First-principles data

* WSTe (Pmma), sheet, 1 layer: r²SCAN calculated direct band gap 1.480 eV
* trigonal Ga4Al2P3Sb3 (P3m1): HSE calculated widest band gap in the vicinity of the Fermi level 0.323 eV, calculated E_LUMO − E_HOMO 0.323 eV
* CdHg2SeTe2 (Cmc21), (010) surface, 7.8 Å film: r²SCAN γ_surf 0.17 J m⁻²
* tetragonal Zr4TaN4(001) surface (I4/m), 9.2 Å thick: r²SCAN γ_surf 1.68 J m⁻²
* tetragonal TiMnIr2Co2Al2 (P-4m2), neutral Ti on the Al site (Ti_Al) (site 2 of 2), 32-atom simulation cell, with respect to the elemental phases: r2SCAN+rVV10 (remark: doubtful: it includes the strain energy of another functional's geometry) energy of formation 0.21 eV
* Ca3Pt2In3 (P-62m): PET-OMat-S (machine-learned potential) shear modulus (VRH average) 15.90 GPa, E_VRH 42.54 GPa, second-order elastic constant C11 72.34 GPa, second-order elastic constant C12 42.98 GPa, second-order elastic constant C13 35.78 GPa, second-order elastic constant C33 42.61 GPa
* tetragonal MnNbO4(100) surface (I-4m2), 3.9 Å thick: AM05 (remark: doubtful: it includes the strain energy of another functional's geometry) γ_surf 0.46 J m⁻²
* orthorhombic Ti3VO8 (Immm): GGA-PBEsol enthalpy of formation -2.95 eV per atom
* tetragonal TaW3Mo2 (P4/mmm): optB88-vdW volume per atom 16.3 Å³/atom
* hexagonal SrPdAu4 (P-6m2): SG4 (remark: doubtful) mean density of states in a window of roughly ±0.4 eV centred on E_F 0.257 states/eV per atom
* Ag2CdSnS4 (I-42m), Bi substituting for S, 1 in 16: TM (remark: doubtful: it includes the strain energy of another functional's geometry) energy of substitution 1.71 eV
* tetragonal W2IrPt (P4/mmm): HSE12s calculated energy band gap 0.00 eV
* monoclinic Cr2AgS4 (C2/m): GGA-PBEsol mean density of states in a window of roughly ±0.2 eV centred on E_F 0.397 states/eV per atom, DOS spin polarization near E_F 90.84 %, shear modulus (VRH average) 18.76 GPa, E_VRH 51.54 GPa, maximum local spin moment 2.463 Bohr magnetons, Poisson's ratio (Voigt–Reuss–Hill average) 0.374
* tetragonal Y5PdCu4(110) surface (P4/mmm), 4.9 Å thick: r²SCAN mean nearest-neighbour distance 2.744 Å, distance between the top and bottom atomic planes of the slab 2.576 Å, separation of the closest pair of atoms 2.724 Å
* monoclinic Ca2Pd6Ga (C2/m): LDA mean density of states in a window of roughly ±0.4 eV centred on E_F 0.412 states/eV per atom
* Hf2NiP (P21/m), (010) surface, 5.3 Å film: MS0 mean density of states in a window of roughly ±0.2 eV centred on E_F 1.001 states/eV per atom
* orthorhombic PtPd5Cu6 (Cmmm): r²SCAN mean density of states in a window of roughly ±0.4 eV centred on E_F 1.044 states/eV per atom
* monoclinic Fe4Pt3Ni (C2/m): HSE12s (remark: doubtful: the run may have ended in a false, metastable or unconverged electronic or spin state) mean density of states in a window of roughly ±0.4 eV centred on E_F 0.388 states/eV per atom, DOS spin polarization near E_F -53.64 %, maximum local spin moment 3.523 Bohr magnetons
* cubic ordered CaTe0.75Se0.25 (Pm-3m), neutral Te on the Se site (Te_Se), 32-atom simulation cell, with respect to the elemental phases: PET-MAD-S 1.6+D3(BJ) (machine-learned potential) energy of formation 0.48 eV
* monoclinic Na2ThAg2Se4(001) surface (C2/m), 6.9 Å thick: r²SCAN CBM depth below vacuum 2.21 eV
* tetragonal NbV5W4(110) surface (P4/mmm), 8.6 Å thick: r2SCAN+SOC mean density of states in a window of roughly ±0.2 eV centred on E_F 0.971 states/eV per atom
* tetragonal La2Rh3AuSb4 (P-4m2): HSE mean density of states in a window of roughly ±0.4 eV centred on E_F 0.349 states/eV per atom
* cubic Pd3Bi2S2 (I213), neutral Pd monovacancy (V_Pd), 28-atom simulation cell: HSEsol mean density of states in a window of roughly ±0.4 eV centred on E_F 0.233 states/eV per atom
* tetragonal Li2MgGeTe4 (I-4), neutral Li monovacancy (V_Li) (site 2 of 2), 32-atom simulation cell, with respect to the elemental phases: r2SCAN+SOC (remark: doubtful: it includes the strain energy of another functional's geometry) energy of formation 2.75 eV